DFT (PBEsol) predicts that scandium tantalate (space group I4̄m2) has a bulk modulus B of 177 GPa. MACE-MPA-0 (machine-learned potential) predicts that Ag1 Cu1 Pd1 Sn1 (space group I4̄m2) has a bulk modulus B of 100 GPa. DFT (PBEsol) gives NbAu (space group P4/mmm) a bulk modulus B of 199 GPa. PET-OMAD-S (machine-learned potential) predicts that Ba1 F1 Mg1 P1 (space group P4/nmm) has a bulk modulus B of 48 GPa. DFT (PBEsol) predicts that In1 Ir7 (space group Fm3̄m) has a bulk modulus B of 335 GPa. DFT (PBEsol) gives Cs3 F1 O4 Se1 (space group P4̄3m) a bulk modulus B of 25 GPa. DFT (PBEsol) gives N1 Sc2 Ti1 (space group Immm) a bulk modulus B of 104 GPa. MACE-MPA-0 (machine-learned potential) gives Co6 N1 (space group P3̄1m) a bulk modulus B of 181 GPa. PET-OMAD-S (machine-learned potential) gives AgNa2YCl6 (space group R3) a bulk modulus B of 28 GPa. DFT (PBEsol) predicts that CdLu2SiO6 (space group R-3) has a bulk modulus B of 144 GPa. MACE-MPA-0 (machine-learned potential) predicts that LaZnSi3 (space group I-4m2) has a bulk modulus B of 76 GPa. EAM (force field) predicts that Co3 Ni1 Pd2 Pt2 (space group C2/m) has a bulk modulus B of 216 GPa. PET-MAD-S 1.6 (machine-learned potential) predicts that Cd1 K2 S4 Sn1 (space group I4̄2m) has a bulk modulus B of 27 GPa. hybrid DFT (HSE06) gives Fe3MoAl2 (space group P3m1) a bulk modulus B of 141 GPa. MACE-MPA-0 (machine-learned potential) predicts that Cd1 Cl6 Sb1 Tl1 (space group P312) has a bulk modulus B of 15 GPa. DFT (PBEsol) gives rock-salt hafnium monocarbide (space group Fm3̄m) a bulk modulus B of 256 GPa. In the lab, it shows a bulk modulus of 241 GPa (298 K). MACE-MPA-0 (machine-learned potential) gives HfTiMoAu (space group P4mm) a bulk modulus B of 144 GPa. DFT (PBEsol) predicts that Ba2 O1 S3 Sn1 (space group Immm) has a bulk modulus B of 64 GPa. DFT (PBEsol) predicts that Y2ZnGa (space group P4/mmm) has a bulk modulus B of 70 GPa. hybrid DFT (HSE06) gives ZrPtAg (space group I4mm) a bulk modulus B of 152 GPa. MACE-MPA-0+D3(BJ) (machine-learned potential) predicts that SnGe2As3 (space group Cm) has a bulk modulus B of 40 GPa. SevenNet-0 (machine-learned potential) gives SrMgAu2Sn (space group I-4m2) a bulk modulus B of 57 GPa. DFT (r2SCAN) gives Al1 Co1 Cu1 Nb1 (space group F4̄3m) a bulk modulus B of 194 GPa. PET-OMat-S (machine-learned potential) predicts that Cu1 Ir2 (space group P3̄m1) has a bulk modulus B of 261 GPa. DFT (PBEsol) predicts that ZrIn2Al (space group I-4m2) has a bulk modulus B of 95 GPa. DFT (PBEsol) gives Hg2 Mg1 N4 W1 (space group I4̄2m) a bulk modulus B of 124 GPa. MACE-MPA-0+D3(BJ) (machine-learned potential) predicts that CuAgTe4O10 (space group P-1) has a bulk modulus B of 40 GPa. PET-OMat-S (machine-learned potential) gives Al2 Cs2 P2 S1 (space group C2/m) a bulk modulus B of 26 GPa. GAM predicts that ordered Rb₀.₅K₀.₅LiTe (space group P4mm) has a bulk modulus B of 17 GPa. MACE-MPA-0 (machine-learned potential) gives Sc4GeSe2O (space group P2/m) a bulk modulus B of 83 GPa. SevenNet-0 (machine-learned potential) predicts that Au3 Ru1 (space group P6̄m2) has a bulk modulus B of 112 GPa. SevenNet-0 (machine-learned potential) gives Ga1 Ti2 Zn1 (space group P4/mmm) a bulk modulus B of 127 GPa.